{"formula": "YAlO3", "sg": "R-3c", "case": "(11-20) surface, 5.3 Å film", "xc": "HSE06@PBE", "ionization potential [eV]": 7.52}
{"formula": "ordered Ge0.5Si0.5O2(001)", "sg": "P2_1, no. 4", "case": "7.0-Å-thick slab", "xc": "PBE", "ionization potential [eV]": 8.06}
{"formula": "γ-yttrium pyrosilicate(010)", "sg": "P2_1/c, no. 14", "case": "5.4-Å-thick slab", "xc": "rev-vdW-DF2", "ionization potential [eV]": 6.32}
{"formula": "PbSiGe2(100)", "sg": "Pmn2_1, no. 31", "case": "8.4-Å-thick slab", "xc": "PBE", "ionization potential [eV]": 4.60}
{"formula": "PbSe (lead(II) selenide)", "sg": "Cmcm, no. 63", "case": "two-dimensional (2D) nanosheet, number of layers: 1", "xc": "LDA", "remark": "doubtful: the k-points may have missed a band edge, or a crossing of bands", "ionization potential [eV]": 4.75}
{"formula": "RbKBrI(110)", "sg": "P4/mmm, no. 123", "case": "10.6-Å-thick slab", "xc": "PBE+D3(BJ)", "ionization potential [eV]": 5.73}
{"formula": "AlGa5N6", "sg": "P31m", "case": "(10-10) surface, 14.4 Å film", "xc": "HSE06@PBE", "ionization potential [eV]": 6.78}
{"formula": "Sn3S2Se4", "sg": "C2/m, no. 12", "case": "two-dimensional (2D) nanosheet, N = 2 layers", "xc": "PBE", "ionization potential [eV]": 6.19}
{"formula": "1T-hafnium diselenide", "case": "two-dimensional (2D) nanosheet, number of layers: 1", "xc": "PBE+D3(BJ)", "ionization potential [eV]": 5.47}
{"formula": "InGaAl2N4(11-20)", "sg": "P3m1, no. 156", "case": "4.8-Å-thick slab", "xc": "PBE", "ionization potential [eV]": 5.34}
{"formula": "wurtzite indium(III) arsenide(10-10)", "sg": "P6_3mc, no. 186", "case": "14.9-Å-thick slab", "xc": "PBEsol", "ionization potential [eV]": 4.87, "experimental value": "InAs (F-43m): ionisation energy = 5.3 eV (photoemission threshold)"}
{"formula": "Au2O3 (auric oxide)", "sg": "Fdd2, no. 43", "case": "(010) surface plane, 9.7-Å-thick slab", "xc": "PW91", "ionization potential [eV]": 6.49}
{"formula": "InGaN2", "sg": "Cm", "case": "(010) surface, 8.4 Å film", "xc": "PBEsol", "ionization potential [eV]": 5.53}
{"formula": "TiPtSe2STe", "case": "two-dimensional (2D) nanosheet", "xc": "r²SCAN", "remark": "doubtful", "ionization potential [eV]": 4.64}
{"formula": "CaMgSi (calcium magnesium silicide)", "sg": "Pnma, no. 62", "case": "(001) surface plane, 8.2-Å-thick slab", "xc": "LDA", "ionization potential [eV]": 2.86}
{"formula": "ZnPS3", "sg": "C2/m, no. 12", "case": "two-dimensional (2D) nanosheet, N = 2 layers", "xc": "LDA", "ionization potential [eV]": 6.19}
{"formula": "ordered InSe0.5S0.5", "sg": "P-3m1, no. 164", "case": "two-dimensional (2D) nanosheet, number of layers: 1", "xc": "PBE+D3(BJ)", "remark": "doubtful", "ionization potential [eV]": 6.31}
{"formula": "rutile zinc difluoride(110)", "sg": "P4_2/mnm, no. 136", "case": "6.7-Å-thick slab", "xc": "HSE06@PBE", "ionization potential [eV]": 10.45}
{"formula": "HfSSe", "case": "neutral S antisite on the Se site in a sheet, supercell of 36 atoms", "xc": "LDA", "ionization potential [eV]": 6.06}
{"formula": "GaAs (gallium(III) arsenide)", "case": "(110) surface plane, 4.1-Å-thick slab", "xc": "LDA", "ionization potential [eV]": 5.38, "experimental value": "ionisation energy = 5.56 eV (single crystal, (110) face, cleaved surface, photoelectric yield)"}
{"formula": "InBi (indium bismuthide)", "case": "(110)-oriented film, approximately 10 Å thick, with P on the outermost Bi sites", "xc": "PW91", "ionization potential [eV]": 4.66}
{"formula": "Ga2SbBi(110)", "sg": "I-42d, no. 122", "case": "8.9-Å-thick slab", "xc": "PBEsol", "ionization potential [eV]": 4.32}
{"formula": "ordered In0.8Al0.2P(100)", "sg": "Imm2, no. 44", "case": "8.3-Å-thick slab", "xc": "PBE", "ionization potential [eV]": 5.35}
{"formula": "stishovite (SiO2)", "sg": "P42/mnm", "case": "(100) surface, 6.3 Å film", "xc": "LDA", "ionization potential [eV]": 8.87, "experimental value": "SiO2 (amorphous): ionisation energy = 9.4 eV"}